Calculated properties

r²SCAN+rVV10 predicts that CsAsTe [P-42₁c] has a V/N of 44.3 Å³ per atom.